| compound | space group | system | theory | remark | result |
|---|---|---|---|---|---|
| gaseous InF(NH2) | - | name: amidofluoroindium | binary-encounter-Bethe (BEB) theory on Hartree-Fock orbitals with an ωB97M-V threshold | not checked against measurements | peak value of the total electron ionisation cross-section Q_ion 7.27 Å²; peak position of the electron-impact ionization cross section 92 eV |
| bond cleavage in Mo(NH₃)F₆* yielding Mo(NH₂)F₆* and H* on the Mo/N-terminated (001) facet of β-phase Mo₂N | - | - | RPBE//rev-vdW-DF2 | the barrier may be too low, as DFT didn't follow the whole path | E_TS − E_IS, with the adsorbed reactant as initial state 2.04 eV |
| amorphous SiO₂ with 4.1×10¹⁴ OH/cm² | - | reaction Mo(cht)(CO)3 → Mo(cht)(CO)2* + CO (Mo(cht)(CO)3 = tricarbonyl(cycloheptatriene)molybdenum) at a full inhibitor layer of (dimethylamino)trimethylsilane (bound by SiMe3(NMe2) + H* → SiC3H9* + C2H7N; 2.8 per nm²), 1.45 nm² cell, gas at 10 Pa | transition-state theory on rev-vdW-DF2//r2SCAN+rVV10 | not checked against measurements; a spectator ligand has slipped on or left its metal; from a constrained structure, not a true saddle; one patch of a glass that a learned potential made; the slab has a lower form; with estimated vibrations | log10(k/s⁻¹) from the adsorbed state at 250 °C -18.6 |
| loss of one H atom from adsorbed HCOOH to the Mo(110) surface, leaving COOH* and H*, at a CH₂CHCH₂ precoverage of 2.7 per nm² | - | 1.12 nm² cell | RPBE//rev-vdW-DF2 | any barrier to entering the layer is left out | transition-state energy referenced to the vapor-phase reactant -0.07 eV |
| the Σ75 (7-51)[11-2] symmetric tilt grain boundary in diamond-cubic Ge | - | - | HSE06 | not checked against measurements | γ_GB 0.420 J m-2 |
| gaseous PMe(NEt2) | - | name: (diethylamido)(methyl)phosphorus | ωB97M-V//ωB97X-D3(BJ) | not checked against measurements | ionization energy (adiabatic) 5.98 eV |
| the reaction Al(N(CH3)2)3* + TiI4* → Al(N(CH3)2)3I* + TiI3* on Al-terminated Al3Ti(110) | - | - | harmonic transition-state theory on r2SCAN+rVV10//rev-vdW-DF2 | the same calculation in rev-vdW-DF2 missed its lab check on barriers; may include the slab's own magnetism; close to its periodic image, so may depend on the cell's size; only an estimate, as no saddle converged | log10 k_fwd (s⁻¹ per site, unit coverages) at 200 °C 0.6; log10 k_fwd (s⁻¹ per site, unit coverages) at 300 °C 2.7; log10 k_fwd (s⁻¹ per site, unit coverages) at 400 °C 4.2; base-10 logarithm of the per-site reverse rate constant in s⁻¹ at 300 °C and unit coverages 7.6 |
| zinc-blende GeSi | - | substitutional antimony impurity at the germanium site, ordered model, charge +1, no free-carrier scattering | HSE06 (partly with r2SCAN force constants) + T-matrix and Boltzmann transport | the same calculation in r2SCAN missed its lab check on dopants that give free carriers; the real, disordered material conducts heat much less well | defect density threshold for 10% suppression of κ_ph at T = 300 K 1.1e+19 cm⁻³; defect density threshold for 50% suppression of κ_ph at T = 300 K 1.7e+20 cm⁻³ |
| Sc adatom on Al/Sc-terminated C15 Al2Sc(110) | - | ideal cut, lowest-energy termination | PBEsol | the same calculation in r2SCAN missed its lab check on pure metals' adatoms; its lowest form is Sc on Al's site plus Al adatom; no saddle was resolved above the path's highest minimum; the saddle point is unconfirmed; uses lower magnetic states in which it wasn't relaxed; this ideal face wouldn't be stable in equilibrium | E_m (∥ [1̄10]) 1.78 eV; activation energy Q for [1̄10] diffusion, formation plus migration, at exact stoichiometry and 300 °C 2.47 eV; saddle-point energy for migration along [1̄10] relative to the path's lowest metastable state 1.40 eV |
| clean ruthenium (0001) surface | - | reaction [C2H3O2]* + Ru(EtCp)(NC4H4) → EtCp* + [C2H3O2]Ru(NC4H4)* (Ru(EtCp)(NC4H4) = (ethylcyclopentadienyl)(pyrrolyl)ruthenium) at a full inhibitor layer of acetic acid (bound by AcOH → C2H3O2* + ½ H2; 7.6 per nm²), 1.57 nm² cell, gas at 10 Pa | transition-state theory on rev-vdW-DF2//r2SCAN+rVV10 | not checked against measurements; from a constrained structure, not a true saddle; with estimated vibrations | log10(k/s⁻¹) from the adsorbed state at 250 °C -64.0 |
| single-layer GeSe with the SnS-type structure | - | at +1% biaxial strain, relaxed from a polar start | r2SCAN | not checked against measurements | armchair 2D stress σ_ac (positive = tensile) 0.30 N/m; σ_zigzag (2D, tension positive) 0.60 N/m |
| single In atom on freestanding 1H-phase MoTe₂ monolayer with two Te vacancies on opposite faces at nearest sites | - | at its deepest site | r2SCAN+rVV10 | - | out-of-plane distance from the center plane of the sheet 0.00 Å; net atomic charge of In from Bader analysis 0.30 e; Hirshfeld spin moment of In 0.01 μB; total spin moment M_tot 1 μB; shortest In-Mo distance 2.69 Å |
| an isolated pair of neutral Cr and Pd atoms | - | lowest electronic state found, classical scattering by the repulsive part of the potential, by centre-of-mass energy | scalar-relativistic CCSD(T) | not checked against measurements; less sure, as one determinant describes the pair poorly | MTCS at 100 eV 3.83 Å²; MTCS at 300 eV 2.43 Å²; MTCS at 1000 eV 1.37 Å²; MTCS at 3000 eV 0.725 Å² |
| the reaction ScI3* + H* → ScI2* + HI* on Al/Sc-terminated Al3Sc(111) | - | - | harmonic transition-state theory on optB88-vdW//rev-vdW-DF2 | the same calculation in rev-vdW-DF2 missed its lab check on barriers; no saddle, and the path may rise further | log10 k_fwd (s⁻¹ per site, unit coverages) at 200 °C -13.0; log10 k_fwd (s⁻¹ per site, unit coverages) at 300 °C -8.2; log10 k_fwd (s⁻¹ per site, unit coverages) at 400 °C -4.8 |
| pseudomorphic Zr on clean TiC(100) | - | 1 monolayer | r2SCAN+rVV10 | - | Φ 4.14 eV; shortest distance between the first layer and substrate C atoms 2.21 Å; average Bader charge of the first-layer atoms 0.37 e; unsigned Hirshfeld spin moment per atom in the outermost layer 0.98 μB; first moment of the top layer's d-projected DOS relative to E_F 1.63 eV |
| ZnGaInO₄ | P2/m, #10 | substitutional aluminum impurity at the zinc site, Ga and Zn ordered in rows, charge +1, Cs symmetry, local vibrational mode: the highest of 2 | r2SCAN | its lab check passed, but had no case like this; may lie within the host's longitudinal optical band | harmonic frequency ω 731 1/cm |
| gas-phase reaction Si(NHiPr)(OMe)3 → Si(OMe)3 + NHiPr | - | - | r2SCAN-D4//PBE0-D3(BJ) | not checked against measurements | bond dissociation enthalpy at 298 K 424.7 kJ mol⁻¹ |
| SiF₂_ads on iridium (111) | - | - | detailed balance with unit sticking on rev-vdW-DF2 | this method missed its lab check on binding energies | log10 of the desorption rate constant in s⁻¹ at 200 °C -15.7; log10 of the desorption rate constant in s⁻¹ at 300 °C -10.1; log10 of the desorption rate constant in s⁻¹ at 400 °C -6.1 |
| isolated neutral Cd–Lu diatomic system | - | lowest electronic state found, positive if the Lu end is positive | scalar-relativistic r2SCAN | - | μ at 2.6 Å separation 0.79 D; μ at 2.8 Å separation 0.83 D |
| amorphous Ga-Zn oxide (Ga:Zn = 1:5) | - | O atom (bonded to 1 Ga and 3 Zn; 2.61 Å from the defect) at an O vacancy holding one H (charge +1; as H on metal; the missing O was bonded to 1 Ga and 3 Zn; nearest metals Zn at 1.5 Å, Zn at 2.1 Å, Zn at 2.1 Å, Ga at 2.4 Å and Zn at 3.4 Å) | r2SCAN | such values missed their lab check; a learned potential made the glass | C_Q(¹⁷O) -2.98 MHz; η_Q 0.76 |
| hydroxylated (0001) surface of wurtzite ZnO with 5.6 bridging OH groups per nm² | - | surface Zn atom (bonded to 4 O, and to Cl of the adsorbate; 1.2 Å below the adsorbate-free surface's top heavy atom) beside reacted BCl3 (split into BCl (on O) and 2 × Cl (on Zn)), coverage 0.92 per nm² | r2SCAN ΔSCF on r2SCAN+rVV10 geometries | its lab check passed, but had no case like this; the slab has an unscreened polarization field; the slab's own field lowers the top's lines by roughly 0.2 eV against the substrate's; its calibration, in a metal, may not carry over; other products may be lower | Zn 2p3/2 XPS peak position on a binding-energy scale zeroed at the adsorbate-free surface's vacuum level and calibrated with one measured line 1024.28 eV |
| W/o-Hf₀.₅Zr₀.₅O₂/W stack in short circuit ((001)-oriented Pca2_1 film, (110)-oriented metal) | - | 8 cation planes thick, ordered alloy, bcc W strained to fit the film, abrupt single-domain model, polarization counted from cubic fluorite, with 1/2 O removed for each outermost cation at its top interface, polarized toward the top interface | PBEsol on r2SCAN+rVV10 geometries | the same calculation in HSE06 missed its lab check | n-type SBH (polarization away from the interface) 1.28 eV; E_C − E_F at the interface that the polarisation points towards 0.87 eV; hole barrier Φ_h at the interface with negative bound polarization charge 2.77 eV; hole injection barrier at the electrode to which the polarization points 3.18 eV |
| ZrAl₃ | Pm3̄m, #221 | interstitial aluminum, Al-Al dumbbell on Al's site, oriented about ⟨001⟩ | r2SCAN | - | ΔV_rel, 108-site supercell 21.9 Å3 |
| oxygen vacancy near the a-ZrO₂/a-Al₂O₃ interface | - | 5.4 Å into the amorphous ZrO2 from interface 1, total charge +1, reaction: H in the O vacancy → the vacancy + H on a nearby anion | r2SCAN + transition-state theory with a kT/h prefactor | one path at one site in one model; not checked against measurements | decadic logarithm of the forward rate constant in 1/s, corrected for zero-point energy, at 125 °C -12.7; decadic logarithm of the forward rate constant in 1/s, corrected for zero-point energy, at 400 °C -2.0 |
| bare Ru(0001) surface versus an amorphous Si₃N₄ surface with 4.3 NH₂ per nm² and 4.3 NH per nm² | - | initial uptake of bis(ethylcyclopentadienyl)ruthenium after the inhibitor 1-hexyne (100 Pa; a layer with a one-molecule gap in each cell wherever it stays), precursor at 10 Pa | transition-state theory on r2SCAN+rVV10 (no better than guessing on published processes) | this method missed its lab check on sticking probabilities; first steps on ideal surfaces, not a film's selectivity; one patch of a glass that a learned potential made; the slab has a lower form; this approach missed its lab check on selectivity; uptake on Ru(0001) is rough; uptake on Si3N4 is rough | log10[uptake rate on Ru(0001) / uptake rate on Si₃N₄] at 150 °C -2.0; log10[uptake rate on Ru(0001) / uptake rate on Si₃N₄] at 250 °C -1.7; log10[uptake rate on Ru(0001) / uptake rate on Si₃N₄] at 350 °C -1.4 |
| first intermediate in the aqueous cleavage of the Si-Ge bond of SiH(GeH3)F-GeH3 (a cluster model of SiGe) by water | - | 3 further explicit waters, in pure water, associative path; at this point: adduct | ωB97M-V/SMD//B3LYP-D4 | - | WBI(Si–Ge_leaving) 0.93; intrinsic atomic orbital (IAO) charge on the Si center 0.86 e; IAO charge q(Ge) of the leaving atom 0.15 e; Wiberg bond order of the new Si–O bond 0.45 |
| amorphous In-Ga-O with In:Ga = 1:1 | - | In atom (neighbours O at 2.05, 2.05, 2.10, 2.19 and 2.58 Å; nearest metal Ga at 3.18 Å; 4.23 Å from the defect) at an O vacancy (charge +1; the missing O was bonded to 3 In and 1 Ga; nearest metals In at 1.9 Å, In at 2.1 Å, Ga at 2.4 Å, In at 2.6 Å and In at 3.8 Å) | r2SCAN | not checked against measurements; a learned potential made the glass; this method's Ga and In couplings were 30 to 70% too small in two measured radicals; the isotropic part lacks core polarization; this form is never the stable one in HSE06 | isotropic hyperfine interaction with the indium-115 nucleus 96.0 MHz; ¹¹⁵In hyperfine coupling tensor principal component (smallest in magnitude) 91.0 MHz; middle eigenvalue of the In-115 hyperfine matrix (ordered by magnitude) 91.0 MHz; principal ¹¹⁵In hyperfine coupling constant of greatest magnitude 106 MHz |
| N on O's site in amorphous In-Ga-Zn oxide (In:Ga:Zn = 5:1:3) | - | at an O site originally bonded to Ga at 1.88 Å, In at 2.16 Å, In at 2.18 Å, In at 2.23 Å | HSE06 | a learned potential made the glass; not checked against measurements, and a related check on crystals missed; one site in one model | reaction energy for filling the oxygen vacancy with ½N₂ (charge state 0 → -1, Fermi level at the CBM, negative if favorable) 1.29 eV; reaction energy for filling the oxygen vacancy with ½N₂ (charge state +2 → -1, Fermi level at the CBM, negative if favorable) 2.13 eV |
| beta-Si3N4 | P63/m | P on N's site, on the N site with 3 Si neighbours at a mean 1.74 Å, net spin 1 μB at charge -1 and 0 μB at charge -2, in a metastable form at charge -2 | DD-r2SCAN + one-dimensional multiphonon theory with HSE06 coupling | one charge is never the lowest (negative U); such values missed their lab check badly, and real capture can be far faster | electron trapping cross-section at 300 K, direct multiphonon mechanism, trap charge -1 before capture 1e-17 cm² |
| gaseous OsI | - | name: osmium monoiodide | ωB97M-V//ωB97X-D3(BJ) | not checked against measurements; includes a large, rough spin-orbit shift; not a one-electron transition, so may not be a spectrum's first strong band; probably a little low, as the bonds to iodine come out too short | EA_v 1.57 eV; anion vertical detachment energy 1.89 eV |
| RhSi | Pnma, #62 | boron at an interstitial site | LAK + defect scattering theory | not checked against measurements; only the initial slope, as a whole at.% may add far less; may not be converged with the cell's size | Tr(Δρ_0)/(3c) (c → 0) 136 μΩ cm per at.% |
| SiC (polytype 3C, space group F-43m, dopant Ga, C-site dopant occupancy 3.12%, concentration 1.5×10²¹ cm⁻³) | - | periodic array of neutral dopants, at the undoped r2SCAN lattice, no spin-orbit coupling | LAK on r2SCAN geometries | not checked against measurements; the valence band edge is ill-defined | theoretical mean energy of the second-lowest majority-spin impurity band in the gap (above the valence band edge) 0.91 eV; theoretical bottom of the second-lowest majority-spin impurity band in the gap (above the valence band edge) 0.78 eV; theoretical top of the second-lowest majority-spin impurity band in the gap (above the valence band edge) 1.08 eV; filling of the second-lowest majority-spin impurity band in the gap 100 %; share on Ga of the second-lowest majority-spin impurity band in the gap 29 %; percentage of the second-lowest-energy majority-spin dopant-induced gap band residing on atoms next to gallium 24 % |